compound & case & method & remark & intrinsic activation energy of the surface step, from the adsorbed reactant [eV] \\
\hline
Ir(CH2CHCH2)(CO)3* → Ir(CH2CHCH)(CO)3* + H* on Ir(211) precovered with 2.2 CH2CHCH2/nm² & simulation cell of 1.82 nm² in the surface plane & rev-vdW-DF2 & this method missed its lab check on clean surfaces' barriers; it may split as it lands & 0.57 \\